## VCr₃Mn₄ (Pmmm)
r²SCAN results
L*: 72
CIELAB red-green coordinate a*: -1
b*: 1
colour coordinate C* (CIELAB): 1

## GdBiO₂Br₂ (P4mm)
r2SCAN+rVV10 shifted to the HSE06 gap results
n∞: 2.27
ε∞: 5.14
589 nm refractive index: 2.35
Δn(λ → ∞): 0.124
589 nm birefringence: 0.137
constringence: 21